crystal  symmetry  case  functional  remark  result
ZrPt7Ge2  I4/mmm, tetragonal  (100) surface, t_film = 8.0 Å  rev-vdW-DF2  -  D(E) averaged from about 0.2 eV below to about 0.2 eV above E_F 0.472 states/eV per atom
BaMgS2O8  R-3, rhombohedral  vanadium replacing sulfur, dopant: V, 25%  HSE06  -  calculated maximum bandgap in the neighbourhood of the Fermi energy 3.828 eV; calculated occupied-unoccupied gap 0.000 eV; net spin magnetization integrated over the cell 1 μ_B; maximum site-projected spin moment 0.350 μ_B
K5H4F  Immm, orthorhombic  -  PBEsol  without LO-TO splitting  top zone-centre optical mode 763 cm-1
Y2ZnAl  Fm-3m, cubic  -  mBEEF  doubtful: it includes the strain energy of another functional's geometry  E_f -0.44 eV/atom
Ga3N2P  Imm2, orthorhombic  (100) surface, t_film = 6.8 Å  r2SCAN  -  ionization potential 5.64 eV
NbMo3S8  -  neutral V_Mo center (site 2 of 3) in a sheet, cell size N_atoms = 36  r2SCAN+rVV10  -  D(E) averaged from about 0.4 eV below to about 0.4 eV above E_F 0.420 states/eV per atom
fluorite-type PtSn2  Fm-3m, cubic  Cu_Pt center, on 1 of 8 sublattice sites  r2SCAN+SOC  -  D(E) averaged from about 0.4 eV below to about 0.4 eV above E_F 0.342 states/eV per atom
InSn2Se4  I-42d, tetragonal  (110) surface, t_film = 10.4 Å  HSE06  doubtful: it includes the strain energy of another functional's geometry  surface energy 0.32 J/m2
In4GeS3  Pmmn, orthorhombic  (100) surface, t_film = 13.9 Å  vdW-DF3-opt2  -  D(E) averaged from about 0.2 eV below to about 0.2 eV above E_F 0.254 states/eV per atom
Ta3Ni  Pm-3n, cubic  neutral N_i center, cell size N_atoms = 32  v2-sregTM  -  D(E) averaged from about 0.4 eV below to about 0.4 eV above E_F 0.899 states/eV per atom
CuMnTe2  P-4m2, tetragonal  -  MACE-MPA-0 (machine-learned potential)  -  E_f -0.14 eV/atom
CoNiGe  -  (10-10)-oriented slab, film thickness ~11 Å, plane indexed on the ordered lattice  BEEF-vdW  doubtful  calculated energy gap 0.00 eV
Ta4TiC5  R-3m, rhombohedral  -  r2SCAN  -  D(E) averaged from about 0.4 eV below to about 0.4 eV above E_F 0.295 states/eV per atom
SrRh2P2  I4/mmm, tetragonal  S_P center, on 1 of 10 sublattice sites  PET-OMat-S (machine-learned potential)  -  substitution energy E_sub 0.17 eV
Hg2SnGeP4  I-4, tetragonal  -  MACE-MPA-0+D3(BJ) (machine-learned potential)  -  compression modulus 77 GPa
Sc2Au6In  C2/m, monoclinic  -  MACE-MPA-0 (machine-learned potential)  -  compression modulus 106 GPa
Rb2AgCoCl6  P-3m1, trigonal  (10-10) surface, t_film = 5.9 Å  r2SCAN  -  E_vac − E_CBM 4.02 eV
TiTaNb  I4mm  -  PBEsol  without LO-TO splitting  top zone-centre optical mode 202 cm-1
Au2Cu  I4/mmm, tetragonal  (001) surface, t_film = 5.5 Å  PBEsol  -  surface energy 1.00 J/m2
Ba3NiO4  R-3c, rhombohedral  -  HSE06  -  calculated maximum bandgap in the neighbourhood of the Fermi energy 3.530 eV; calculated occupied-unoccupied gap 3.530 eV; maximum site-projected spin moment 1.516 μ_B
Sr2Zn2In5Ga  Amm2, orthorhombic  -  r2SCAN  -  E_f -0.42 eV/atom
CaRhBi  Pnma, orthorhombic  (010) surface, t_film = 4.7 Å  HSE06  doubtful: it includes the strain energy of another functional's geometry  surface energy 0.60 J/m2
V2MoOs  Fm-3m, cubic  -  PBEsol  -  calculated energy gap 0.00 eV
Ag2Zn3Ga2  C2/m, monoclinic  -  r2SCAN  -  minimum nearest-neighbour distance 2.656 angstrom
super-Cmcm indium monoantimonide  -  Se_In center (site 1 of 2), on 1 of 12 sublattice sites  PET-OMat-S (machine-learned potential)  -  substitution energy E_sub -0.15 eV
In3N2P  Cc, monoclinic  As_P center, on 1 of 6 sublattice sites  r2SCANh  -  calculated maximum bandgap in the neighbourhood of the Fermi energy 0.240 eV; calculated occupied-unoccupied gap 0.240 eV
SrPtAl6  P4/mmm, tetragonal  Cu_Pt center, on 1 of 4 sublattice sites  r2SCAN+SOC  -  substitution energy E_sub 2.47 eV
Ti2Ta2Zn  Fmmm, orthorhombic  (100) surface, t_film = 6.9 Å  PBEsol  -  WF 3.94 eV
PdAu7Ag4  P-1, triclinic  neutral V_Ag center (next to 3 Ag and 9 Au), cell size N_atoms = 24  HSE06  -  D(E) averaged from about 0.4 eV below to about 0.4 eV above E_F 0.238 states/eV per atom
MnAg3Se4  I-42m  (100) surface, 5.8 Å film  MACE-MPA-0 (machine-learned potential)  -  surface energy 0.23 J/m2
Sc3Rh2PdGa3  P-62m, hexagonal  (10-10) surface, t_film = 12.4 Å  PBEsol  -  surface energy 1.86 J/m2
NbWMoSe6  Cm, monoclinic  N_Se center (site 3 of 6), on 1 of 18 sublattice sites  r2SCAN+D3(BJ)  -  D(E) averaged from about 0.4 eV below to about 0.4 eV above E_F 0.379 states/eV per atom